According to r2SCAN on r2SCAN+rVV10 geometries, a surface Ta atom (bonded to 5 N, and to N of the adsorbate; 0.6 Å below the adsorbate-free surface's top heavy atom) beside intact adsorbed SiMe3(NHSiMe3) on bare cubic TaN(100), distorted (coverage 0.65 per nm²) (remark: the thin slab distorts; the surface is metastable, as it has a lower form; at best metastable, as a reacted form is lower) has a Bader atomic charge q(Ta) in the electronic ground state of 1.90 e and a Bader atomic charge q(Ta) in the core-hole final state, hole charge counted of 1.40 e.